Simulation summary

crystal	symmetry	case	theory	average DOS within approximately ±0.2 eV of the Fermi level [states/eV per atom]	E(ε) − E(0) [meV/atom]	avg. in-plane stress (+ = tension) [GPa]
Ir3CuAl3	R3m	-1.2% biaxial strain in the (10-10) plane	r²SCAN	0.574	5.373	-5.169